LiSrAlF6 (P-31c): theory against experiment

Density. Calculations give 3.38 g/cm³ with hybrid DFT (HSE06), 3.48 g/cm³ with r²SCAN+rVV10, 3.43 g/cm³ with DFT (r2SCAN) and 3.28 g/cm³ with DFT (PBE). Measurements give 3.45 g/cm³ (trigonal, 300 K).

Lattice thermal conductivity at 300 K. Calculations give 2.4 W/(m K) with Boltzmann equation in r²SCAN and 2.4 W/(m K) with DFT (r2SCAN). In the lab it is 3.3 W/(m K) (thermal conductivity, trigonal, 300 K).

Lattice constant c. Calculations give 10.31 Å with LAK, 10.25 Å with r²SCAN+D3, 10.32 Å with revPBE+D3, 10.28 Å with rev-vdW-DF2, 10.29 Å with PBE0, 10.39 Å with BEEF-vdW, 10.11 Å with DFT (LDA), 10.24 Å with DFT (PBEsol), 10.35 Å with DFT (PBE), 10.29 Å with hybrid DFT (HSE06), 10.21 Å with HSE06+D3, 10.26 Å with optB86b-vdW, 10.35 Å with B3LYP and 10.29 Å with DFT (r2SCAN). Measurements give 10.19 Å (single crystal) and 10.21 Å (LiCaAlF6 type).

Band gap. Calculations give 7.47 eV with optB88-vdW, 8.42 eV with r²SCAN+D3, 8.35 eV with DFT (r2SCAN), 12.66 eV with G₀W₀@r²SCAN, 7.53 eV with AM05, 8.40 eV with r²SCAN+D4, 7.87 eV with MS2, 7.49 eV with optB86b-vdW, 10.46 eV with PBE0, 7.43 eV with DFT (PBEsol), 7.52 eV with DFT (LDA), 7.33 eV with DFT (PBE), 9.78 eV with B3LYP and 9.75 eV with hybrid DFT (HSE06). Measurements give 10.4 eV (optical gap, optical absorption edge).

Lattice constant a. Calculations give 5.1 Å with optB88-vdW, 5.094 Å with PBE0, 5.058 Å with LAK, 5.05 Å with r²SCANh, 5.243 Å with revPBE, 5.121 Å with B3LYP, 5.095 Å with hybrid DFT (HSE06), 5.118 Å with vdW-DF-cx, 5.153 Å with DFT (PBE), 5.034 Å with r²SCAN0, 4.968 Å with DFT (LDA), 5.059 Å with DFT (r2SCAN), 5.041 Å with SCAN and 5.079 Å with DFT (PBEsol). Measurements give 5.07 Å (single crystal) and 5.084 Å (LiCaAlF6 type).

Young's modulus. Calculations give 86.5 GPa with DFT (LDA), 83.8 GPa with r²SCANh, 80.2 GPa with B3LYP, 81.2 GPa with hybrid DFT (HSE06), 83.5 GPa with r²SCAN+D4, 85.3 GPa with HSE06+D3, 82 GPa with DFT (r2SCAN), 76.8 GPa with revPBE+D3, 81.5 GPa with PBE0, 79.5 GPa with DFT (PBEsol), 74.8 GPa with BLYP, 78 GPa with vdW-DF2, 69.7 GPa with RPBE and 75.8 GPa with DFT (PBE). Measurements give 109 GPa (trigonal, 300 K).